At the scalar-relativistic r2SCAN level, an isolated neutral Ca–Mo atom pair (lowest state found, E(AB) − E(A) − E(B)) (remark: not checked against measurements) shows a pair potential V(r) at r = 2 Å of 1.616 eV, a pair potential V(r) at r = 2.2 Å of 0.628 eV, a pair potential V(r) at r = 2.4 Å of 0.158 eV, a pair potential V(r) at r = 2.6 Å of -0.053 eV and a pair potential V(r) at r = 2.8 Å of -0.440 eV.
According to scalar-relativistic r2SCAN, an isolated pair of neutral H and Si atoms (lowest electronic state found, relative to the separate atoms) (remark: not checked against measurements) has a pair potential V(r) at r = 0.25 Å of 233.5 eV, a pair potential V(r) at r = 0.3 Å of 163.2 eV, a pair potential V(r) at r = 0.35 Å of 120.2 eV, a pair potential V(r) at r = 0.4 Å of 91.91 eV, a pair potential V(r) at r = 0.45 Å of 71.78 eV and a pair potential V(r) at r = 0.5 Å of 56.58 eV.